| Crystal | Space group | Theory | Remark | E_form [eV atom⁻¹] |
|---|---|---|---|---|
| Pb4Sn4Se2Te5S | C2/m | DFT (r2SCAN) | - | -0.4 |
| Rh3Co2Al5 | P2/m | DFT (PBEsol) | - | -0.9 |
| MgZnW2N4 | Imm2 | DFT (r2SCAN) | - | -0.8 |
| cubic LiScIrSb | F-43m | hybrid DFT (HSE06) | doubtful: it includes the strain energy of another functional's geometry | -1.0 |